The (110) surface of K2PdBr4 (P4/mmm) (ending in half a plane of K over Br) was studied in r2SCAN+rVV10, where its computed gap at face equals 1.34 eV.
An oxygen interstitial in Ca4NiO6 (calcium nickel oxide) (R-3c, no. 167) (equilibrated with the crystal's decomposition phases) was studied in r2SCAN with HSE06 band edges (remark: further charges may be stable), where its formation energy with Fermi level in mid gap equals 1.79 eV.
Within r²SCAN, the (100) surface plane of gallium sesquisulfide (Ga2S3) (Imm2, no. 44) (Ga2S3-terminated, with Ga2S3 beneath) is found to have a tensile surface stress averaged over directions of 0.2 N/m.
Within r²SCAN, the (01-12) surface plane of YMg2Ni9 intermetallic (R-3m, no. 166) (terminated by 3 Ni, with Mg beneath) is found to have a surface energy of 2.0 J/m².